When ordered AlP₀.₅As₀.₅ [No. 160] (-1.5% uniaxial deformation along [11̄00], cell otherwise fixed) is calculated with HSE06@PBE, the calculated band gap is 1.91 eV.
We ran PBEsol on AgInCl₂ [No. 166] (remark: doubtful) and found that its mean electron effective mass is 0.44 electron masses.
We ran PBEsol on WNi [No. 123] (ε_biax = -0.8% in the (001) plane) and found that its density of states within about 0.2 eV of the Fermi level is 0.928 states/eV per atom, its mean Fermi velocity is 4.258 10⁵ m/s, its energy relative to the unstrained cell is 2.225 meV/atom and its mean in-plane stress, positive in tension is -3.018 GPa.
When ordered InAs₀.₅P₀.₅ [No. 115] (+2.4% biaxial strain parallel to (001), zero out-of-plane strain) is calculated with r2SCAN (remark: without LO-TO splitting), the highest zone-center phonon frequency is 278 cm⁻¹.
We ran PBEsol on HfTaC2 [R-3m] and found that its density is 13.82 g/cm³, its mean distance to the nearest neighbour is 2.245 Å, its lattice constant a is 3.189 Å and its mean distance from the Hf site to its 6 nearest neighbours is 2.286 Å. Measurements on Ta0.5Hf0.5C (alloy, rock salt, Fm-3m) find a density of 13.6 g/cm³ (X-ray diffraction).
When WMoSe₂Te₂ [No. 187] is calculated with HSEsol, the calculated smallest direct gap is 0.867 eV.
When Mo₃IrCuAl₃ [No. 156] is calculated with PET-MAD-S 1.6 (machine-learned potential), the bulk modulus is 164 GPa.
We ran LAK on ordered Si₀.₅Ge₀.₅ [No. 156] (+3.6% biaxial strain parallel to (0001), zero out-of-plane strain) and found that its calculated smallest direct gap is 0.744 eV.